compound	space group	method	maximum local moment m_max [Bohr magnetons]	saturation magnetization [T]	FM stabilisation energy against the most favourable competing order [meV per magnetic atom]
Cs2ReOF4	P4/mmm	PBE	1.04	0.00	-153